Simulation summary

- Cs2NiFeS4 (Fddd, #70): r2SCAN+rVV10 density of states effective mass for electrons 5.8 mₑ, NC (300 K) 3.5e+20 cm⁻³, CB1–CB2 separation within the CBM spin channel 0.10 eV, mh* 1.1 mₑ, mdh* 5.6 mₑ, effective density of states at the valence band edge at 300 K 3.3e+20 cm⁻³
- K3VO(CO3)(O2)2 (Cm, #8): r²SCAN n(O 2p) per atom summed over filled states 4.6, VBM-referenced center of mass of the occupied O 2p partial DOS -3.48 eV
- Ca2RhCuSn4 (Amm2, #38): r²SCAN 450 nm reflectance 50 %, 550 nm reflectance 50 %, 633 nm reflectance 49 %, 650 nm reflectance 49 %
- La2PdPt4Si3 (P-4m2): r²SCAN n(Pt 5d) per atom summed over filled states 8.9, barycentre of the filled part of the Pt 5d band referenced to the Fermi energy -3.95 eV, n(Si 3p) per atom summed over filled states 2.8, barycentre of the filled part of the Si 3p band referenced to the Fermi energy -3.92 eV
- K2PuHfS4 (P2/m, #10): r²SCAN total DOS at the Fermi energy calculated with SOC 0.70 per eV per atom
- BaAlH5 (Pna21): r²SCAN average Bader volume of Ba 25.5 Å3, average Bader volume of Al 4.5 Å3, average Bader volume of H 10.4 Å3
- Y3Co3Ni (Cmcm, #63): r²SCAN largest local spin moment inside an integration sphere 1.57 μB, ΔE (lowest non-altermagnetic order minus lowest altermagnetic order) -66 meV per magnetic atom
- Ni3RhSe6 (R3, #146): r²SCAN plasma energy ħω_p 1.19 eV, Fermi-surface rms average of vF 1.89 ×10⁵ m/s, figure of merit ρ0λ 75.6 ×10⁻¹⁶ Ω m², plasma frequency along the direction where it is lowest 1.13 eV, ħω_p (max) 1.29 eV, ρλ along the most favorable axis 70.9 ×10⁻¹⁶ Ω m²
- Fr2LiEuI6 (Fm-3m, #225): r2SCAN+rVV10 heat of formation -1.6 eV atom⁻¹
- ScPt2Ga (P63/mmc, #194): r²SCAN imaginary dielectric function ε2 (interband only) at 0.5 eV 63, imaginary dielectric function ε2 (interband only) at 0.75 eV 45, imaginary dielectric function ε2 (interband only) at 1 eV 35, imaginary dielectric function ε2 (interband only) at 1.25 eV 15, imaginary dielectric function ε2 (interband only) at 1.5 eV 13, imaginary dielectric function ε2 (interband only) at 2 eV 15
- NaTm(CO3)2 (C2/c, #15): r2SCAN shifted to the HSE06 gap (remark: 4f levels left out) absorption threshold for vertical transitions at α = 1 μm⁻¹ 7.18 eV, theoretical onset energy in excess of the band gap Eg 0.99 eV, absorption threshold for vertical transitions at α = 10 μm⁻¹ 7.88 eV, optical absorption coefficient for vertical transitions at a wavelength of 589 nm 0.00 per μm, maximum theoretical PV efficiency for a 0.5-micrometer-thick absorber (direct absorption only) 0.0 %
- C18H16MnN5O4 (P-1, #2): r2SCAN+rVV10 density of states effective mass for electrons 12 mₑ, NC (300 K) 1e+21 cm⁻³, CB1–CB2 separation within the CBM spin channel 0.00 eV, mh* 2.6 mₑ, mdh* 6.4 mₑ, effective density of states at the valence band edge at 300 K 4.1e+20 cm⁻³
- Ce2NbWN6 (P21/c): r²SCAN ε′(633 nm) 9.6, imaginary part of the dielectric function at 633 nm 16
- Na5FeO4 (Pbca): r2SCAN+U a-axis hole effective mass 13 mₑ, effective mass of holes in the b direction 26 mₑ
- CePt2In2 (P21/m): r²SCAN heat of formation -0.9 eV atom⁻¹
- Ca4PtBi (C2/c, #15): r²SCAN plasma energy ħω_p 2.29 eV, Fermi-surface rms average of vF 3.27 ×10⁵ m/s, figure of merit ρ0λ 33.3 ×10⁻¹⁶ Ω m², plasma frequency along the direction where it is lowest 1.93 eV, ħω_p (max) 2.63 eV, ρλ along the most favorable axis 28.6 ×10⁻¹⁶ Ω m²